First-principles data

r²SCAN-L gives Y2PTe (space group R-3m, no. 166) an E_form of -1.73 eV/atom.
vdW-DF-cx predicts that Ba4SiGeTe4Se4 (space group Pm, no. 6) (remark: doubtful: it includes the strain energy of another functional's geometry) has an E_form of -1.21 eV/atom.
PET-MAD-S 1.6 (machine-learned potential) gives CaTiPt2Al (space group I-4m2, no. 119) an E_form of -1.04 eV/atom.
BEEF-vdW predicts that Mg4ZnS2Te3 (space group Imm2, no. 44) has an E_form of -1.00 eV/atom.
optPBE-vdW predicts that Na2ScBO4 (space group I-4, no. 82) has an E_form of -2.61 eV/atom.
PET-OMat-S (machine-learned potential) gives Ga2SSe2 (space group Imm2, no. 44) an E_form of -0.61 eV/atom.
PBEsol predicts that TiW2Ga (space group P4/mmm, no. 123) has an E_form of -0.06 eV/atom.
MACE-MPA-0 (machine-learned potential) predicts that Y2NBi (space group P4/nmm, no. 129) has an E_form of -1.30 eV/atom.
HSE06 gives MgYInSiO6 (space group R3) an E_form of -2.69 eV/atom.
RPA@PBEsol gives VCu3 (space group Pm-3m, no. 221) (remark: doubtful: it includes the strain energy of another functional's geometry) an E_form of 0.24 eV/atom.
r²SCAN+D4 gives TeAsBr (space group P3m1, no. 156) an E_form of -0.34 eV/atom.
PBEsol gives GaSb2BP4 (space group Pm, no. 6) an E_form of -0.01 eV/atom.
PBEsol gives TaRhGe (space group F-43m, no. 216) an E_form of -0.56 eV/atom.
r²SCAN+D3(BJ)+SOC gives Al5P2As3 (space group Cm, no. 8) (remark: doubtful: it includes the strain energy of another functional's geometry) an E_form of -0.65 eV/atom.
PET-MAD-S 1.6 (machine-learned potential) predicts that TiVB4 (space group P6/mmm, no. 191) has an E_form of -0.97 eV/atom.
PBEsol gives SrMg3SnN4 (space group Cm, no. 8) an E_form of -0.66 eV/atom.